DFT results

compound, symmetry, case, theory, remark, classical (Franck-Condon) emission energy for radiative hole capture at charge -1 [eV], optical ionization energy (vertical) for hole detrapping from charge 0 [eV]
monoclinic ZrO₂, #14, "Bi substitutional on Zr, net spin 1 μB at charge 0 and 0 μB at charge -1", HISS, one charge is never the lowest (negative U); the host also self-traps holes; such values missed their lab check, 1.35, 3.40